{"compound": "Ca5Pd4Ag", "space_group": "P4/mmm", "system": "(101) slab, 10.3 Å film", "method": "DFT-PBEsol", "surface energy σ [J m-2]": 1.23}
{"compound": "Ti6N5", "space_group": "C2/m", "system": "V_N[0] (site 1 of 3), 33-atom cell", "method": "DFT-r2SCAN", "density of states within about 0.4 eV of the Fermi energy [states/eV per atom]": 0.421}
{"compound": "Hf2NiAg3", "space_group": "P4mm", "system": "(110) slab, 9.7 Å film", "method": "AM05", "work function φ [eV]": 4.09}
{"compound": "delafossite copper aluminum oxide", "space_group": "R-3m", "system": "Bi_Cu, 1 in 13", "method": "DFT-PBEsol", "remark": "doubtful: two programs disagree under PBEsol", "max. atomic spin moment ms [μB]": 0.170}